With SevenNet-l3i5+D3(BJ) (machine-learned potential), we obtain for monoclinic Hg$_{2}$ZnMg$_{3}$O$_{6}$ in Pm a largest normal-mode wavenumber at the simulation cell's Brillouin-zone center of 712.8 1/cm and an E$_{mix}$ (ref. Zn$_{2}$HgO$_{3}$ and Mg$_{2}$HgO$_{3}$, both R-3m) of 0.266 meV/atom.
Calculations on monoclinic ordered Zn$_{0.5}$Cd$_{0.5}$AlGaO$_{4}$ in C2/m with HSE06 yield a largest normal-mode wavenumber at the simulation cell's Brillouin-zone center of 731.8 1/cm and an E$_{mix}$ (ref. ZnCdGa$_{4}$O$_{8}$ and ZnCdAl$_{4}$O$_{8}$, both C2/m) of 18.26 meV/atom.